DFT-r2SCAN predicts that In at the Σ19 (331)[1-10] symmetric tilt grain boundary in fcc Cu (substituting for Cu 3.3 Å from the boundary plane, one solute atom per 1.11 nm²) (remark: this method missed its lab check) has a segregation energy relative to a substitutional site in bulk Cu (negative = favorable segregation) of -0.11 eV. DFT-r2SCAN predicts that hafnium at the coincidence-lattice interface of copper (111) with the nitrogen-terminated (0001) face of WC-type TaN (solute at the most open of the Cu sites, 0.66 nm² of interface per solute, matching 4:3 surface unit cells, rotated 30°, TaN at -0.6% and -0.6% strain) (remark: not checked against measurements; an idealized interface, with no sites tried inside the TaN; may depend strongly on the coverage; the two sides sheared, so it depends on the coverage) has a segregation energy relative to a substitutional site in bulk Cu (negative = favorable segregation) of 0.07 eV. DFT-PBEsol predicts that Sc at the coincidence interface of Cu(111) with β-Si3N4(0001) (one solute atom per 0.50 nm², matched at 9:1 surface cells, rotated by 0°, Si3N4 strained by -0.3% and -0.3%) (remark: not checked against measurements; an idealized interface, with no sites tried inside the Si3N4) has a lowest segregation energy, referenced to a substitutional site in bulk Cu (negative values favour segregation) of -1.38 eV.